First-principles data

Calculations on Ni3Si2Ge2 [Cm, No. 8] with MS-PBEl (remark: doubtful: it includes the strain energy of another functional's geometry) yield an energy of mixing ΔE_mix (reference states: Ni3Si4 and Ni3Ge4, both in space group R-3m) of 22.66 meV atom⁻¹.